DFT results

At the r2SCAN+U+rVV10, by a search for non-collinear orders level, manganese(II) fluoride (No. 205) shows a total magnetization from a noncollinear calculation of 0.00 μB per formula unit.

According to r2SCAN, BaMn$_2$BiAs (No. 107) has a magnetic moment per atom of 0.00 μB per atom.

According to r2SCAN, V$_2$CrAl (No. 216) has a largest atomic magnetic moment of 2.72 μ_B, a spontaneous magnetization of 0.21 T and a modulus of the electron spin polarization P(E$_F$) of 100 %.

At the r2SCAN+rVV10 level, Hg$_3$P$_2$I$_2$ (No. 166) shows a shear modulus of 12 GPa and a tensile modulus of 33 GPa.

At the r2SCAN level, BaMnSbSe$_4$ (No. 49) shows a magnetic moment per atom of 0.00 μB per atom.

At the r2SCAN+rVV10 level, Sb$_2$SiS$_6$ (No. 15) shows an E$_{exf}$ of 15.5 meV/Å².

At the r2SCAN level, NbMoSn2 (I4/mmm) shows a ρ of 8.66 g cm⁻³, an E$_{compound}$ − E$_{competing}$ phases of 122 meV atom⁻¹, a cohesive energy of 4.62 eV per atom and an electronic DOS g(E$_F$) of 0.41 per eV per atom.

At the r2SCAN+rVV10 level, Sc$_2$Au$_3$P$_4$ (No. 14) shows a ρ of 7.44 g cm⁻³, an E$_{compound}$ − E$_{competing}$ phases of 106 meV atom⁻¹, a cohesive energy of 4.49 eV per atom and an electronic DOS g(E$_F$) of 0.21 per eV per atom.

According to r2SCAN, Be$_2$Sc$_3$O$_2$N$_3$ (No. 36) has a ΔH$_f$ of -2.41 eV per atom.

At the r2SCAN level, Bi2SnS5 (P21/m) shows an atomic volume of 25.9 Å^3/atom.

At the r2SCAN+U level, BaMnCrO6 (P-1) (remark: the magnetic order is undecided) shows a magnetic moment per atom of 0.33 μB per atom.

At the r2SCAN level, MgWAg$_2$ (No. 129) shows a ΔH$_f$ of -0.06 eV per atom.